CeCuSb₂ (P4/nmm) was studied in PET-OMat-S (machine-learned potential), where its volume equals 23.7 Å³ per atom.